Crystal & Case & Method & Remark & Standard ΔG at 25 °C [kJ/mol] \\
\hline
aqueous conversion of [Mg(C2H3O2)(OH)(H2O)4] (octahedral, singlet, ligand bound by 1 carboxyl O) to [Mg(C2H3O2)(OH)(H2O)2] (trigonal bipyramidal, singlet, ligand bound by 2 carboxyl O) & balanced by liquid water; ligand, in any protonation state: acetate & ωB97M-V/SMD//B3LYP-D4 with no outer waters & not checked against measurements & 3.5 \\
aqueous conversion of [Fe(C6H19N4)(OH)(H2O)2]³⁺ (distorted octahedral, sextet, ligand bound by 3 amine N, protonated at amine N) to [Fe(C6H20N4)(OH)2(H2O)]³⁺ (square pyramidal, sextet, ligand bound by 2 amine N, protonated at amine N ×2) & balanced by liquid water; ligand, in any protonation state: triethylenetetramine & PBE0-D3(BJ)/SMD//B3LYP-D4 with no outer waters & not checked against measurements & 17.2 \\
aqueous conversion of [Hf(C2H4NO2)(OH)2(H2O)3]⁺ (pentagonal bipyramidal, singlet, ligand bound by 1 amine N and 1 carboxyl O) to [Hf(C2H5NO2)(OH)3(H2O)2]⁺ (octahedral, singlet, ligand bound by 1 carboxyl O, protonated at amine N) & balanced by liquid water; ligand, in any protonation state: glycinate & ωB97M-V/SMD//B3LYP-D4 with no outer waters & not checked against measurements & 4.3 \\
aqueous conversion of [Ga(C7H4O3)(H2O)4]⁺ (octahedral, singlet, ligand bound by 1 carboxyl O and 1 phenolic O) to [Ga(C7H5O3)(OH)(H2O)4]⁺ (octahedral, singlet, ligand bound by 1 carboxyl O, protonated at phenolic O) & balanced by liquid water; ligand, in any protonation state: salicylate & LC-ωPBE-D3(BJ)/SMD//B3LYP-D4 with no outer waters & not checked against measurements & 25.7 \\
aqueous conversion of [Cr(C2H7O7P2)(H2O)5]²⁺ (octahedral, quartet, ligand bound by 1 phosphoryl O, protonated at alcohol O and phosphoryl O ×3) to [Cr(C2H7O7P2)(H2O)4]²⁺ (octahedral, quartet, ligand bound by 2 phosphoryl O, protonated at alcohol O and phosphoryl O ×3) & balanced by liquid water; ligand, in any protonation state: 1-hydroxyethane-1,1-diphosphonate & LC-ωPBE-D3(BJ)/SMD//B3LYP-D4 with no outer waters & not checked against measurements & -13.0 \\
aqueous conversion of [Fe(C5H7O2)(OH)(H2O)2] (distorted trigonal bipyramidal, quintet, ligand bound by 2 carbonyl O) to [Fe(C5H7O2)(OH)(H2O)] (tetrahedral, quintet, ligand bound by 2 carbonyl O) & balanced by liquid water; ligand, in any protonation state: acetylacetonate & PBE0-D3(BJ)/SMD//B3LYP-D4 with no outer waters & not checked against measurements & -3.1 \\
aqueous conversion of [Ca(NO3)(OH)(H2O)5] (distorted pentagonal bipyramidal, singlet, ligand bound by 1 O) to [Ca(NO3)(OH)(H2O)4] (capped trigonal prismatic, singlet, ligand bound by 2 O) & balanced by liquid water; ligand, in any protonation state: nitrate & LC-ωPBE-D3(BJ)/SMD//B3LYP-D4 with no outer waters & not checked against measurements & -2.7 \\
the aqueous conversion of [Hg(CH2N5)(OH)(H2O)] (T-shaped, singlet, ligand bound by 1 ring N) to [Hg(CH2N5)(OH)] (linear, singlet, ligand bound by 1 ring N) & balanced by liquid water; ligand, in any protonation state: 5-aminotetrazolate & PBE0-D3(BJ)/SMD//B3LYP-D4 with no outer waters & not checked against measurements & -5.6 \\
the aqueous conversion of [In(C3H4N2)3(H2O)3]³⁺ (octahedral, singlet, ligand bound by 3 ring N, protonated at ring N ×3) to [In(C3H4N2)3(H2O)4]³⁺ (pentagonal bipyramidal, singlet, ligand bound by 3 ring N, protonated at ring N ×3) & balanced by liquid water; ligand, in any protonation state: imidazole & PBE0-D3(BJ)/SMD//B3LYP-D4 with no outer waters & not checked against measurements & 25.1 \\
aqueous conversion of [Zr(C3H6NO3)(OH)3(H2O)] (distorted octahedral, singlet, ligand bound by 1 amine N and 1 carboxyl O, protonated at alcohol O) to [Zr(C3H6NO3)(OH)3] (octahedral, singlet, ligand bound by 1 alcohol OH, 1 amine N and 1 carboxyl O, protonated at coordinated alcohol O) & balanced by liquid water; ligand, in any protonation state: L-serinate & LC-ωPBE-D3(BJ)/SMD//B3LYP-D4 with no outer waters & not checked against measurements & -5.5 \\
aqueous conversion of [Nb(O2)3(H2O)2]⁻ (dodecahedral, singlet, ligand bound by 6 O) to [Nb(O2)3(H2O)]⁻ (capped octahedral, singlet, ligand bound by 6 O) & balanced by liquid water; ligand, in any protonation state: peroxide & ωB97M-V/SMD//B3LYP-D4 with 12 explicit outer waters and a learned potential's vibrations & not checked against measurements; unsure by about 10 kJ/mol & 9.0 \\
aqueous conversion of [Ge(H2PO4)2(OH)3]⁻ (trigonal bipyramidal, singlet, ligand bound by 2 phosphoryl O, protonated at phosphoryl O ×4) to [Ge(HPO4)(H2PO4)(OH)2(H2O)]⁻ (trigonal bipyramidal, singlet, ligand bound by 2 phosphoryl O, protonated at phosphoryl O ×3) & balanced by liquid water; ligand, in any protonation state: phosphate & r2SCAN-D4/SMD//B3LYP-D4 with no outer waters & not checked against measurements & 0.1 \\